Computed values

Crystal & Space group & Case & Functional & Remark & Limiting barrier from GaAs by HSE06 at the most stable face [eV] \\
\hline
LaMg$_2$TaO$_6$ & P4$_2$/n & (0 0 1) surface plane, against: GaAs & band alignment (HSE06, as a correction to r2SCAN) & about 1.2 eV more on a face of like energy & 0.80 \\
CaNdNiTaO$_6$ & P$\bar{1}$ & (0 1 1) surface plane & band alignment (HSE06, as a correction to r2SCAN+U) & about 1.4 eV more on a face of like energy & 0.42 \\
Gd2TiO5 & P21/c & (100) surface & band alignment (HSE06, as a correction to r2SCAN) & about 0.3 eV less on a face of like energy & 1.91 \\